Calculated properties

r²SCAN run on amorphous In-Ga-Zn oxide (In:Ga:Zn = 1:2:1), Zn atom (bonded to 4 O; to 5 O without the defect; 1.81 Å from the defect) at an O vacancy (charge 0; the missing O was bonded to 1 In, 1 Ga and 1 Zn; nearest metals Ga at 1.6 Å, Zn at 1.8 Å, In at 2.0 Å, Zn at 3.4 Å and Ga at 3.5 Å) (remark: not checked against measurements; a learned potential made the glass; with the core hole its sign may differ) finished: initial-state Zn 1s binding-energy shift (relative to its element's mean in the defect-free film) = 0.61 eV, initial-state Zn 1s binding-energy shift (relative to the same atom without the defect) = 0.83 eV